DFT results

[DFT-r2SCAN] Hf4IrAu (P4/mmm): volume per atom = 19.5 Å³ per atom
[DFT-PBEsol] indium telluride In3Te2 (#166): ΔHf = -0.24 eV/atom
[B3LYP] scandium aluminum nitride ScAl2N3 (#8), neutral fluorine at an interstitial site (F_i), simulation box of 36 atoms: calculated largest energy gap near the Fermi level = 3.145 eV, calculated energy gap between occupied and unoccupied states = 1.897 eV, net spin magnetic moment per cell = 1 μB, largest single-site spin moment (m_max) = 0.465 μB
[DFT-r2SCAN] CaF2-type NiSi2, substitutional sodium impurity at the nickel site (Na_Ni), 1 out of 8: electronic DOS in a window of about ±0.4 eV centered on the Fermi energy = 0.253 states/eV per atom
[N12] Hf-Zn compound Hf5Zn3 (#123), (110) surface plane, slab thickness = 11.3 Å: work function φ = 3.91 eV
[PBEsol+D3] SiGe5N8 (Pm), neutral Si-on-Ge antisite (site 2 of 5), 28-atom cell: calculated largest energy gap near the Fermi level = 2.527 eV, calculated energy gap between occupied and unoccupied states = 2.527 eV
[rVV10] Sn2TiS2Se4 (#164), substitutional iodine impurity at the selenium site (I_Se) (next to 3 Ti), 1 out of 16 (remark: doubtful): substitution energy = -0.48 eV
[DFT (LDA)] manganese bismuth sulfide MnBi2S4 (#2), substitutional antimony impurity at the manganese site (Sb_Mn) (site 2 of 2), 1 out of 4 (remark: not the ground state; doubtful: the moment doesn't fit the electron count, so bands are partly filled on this k-mesh): calculated largest energy gap near the Fermi level = 0.379 eV, calculated energy gap between occupied and unoccupied states = 0.000 eV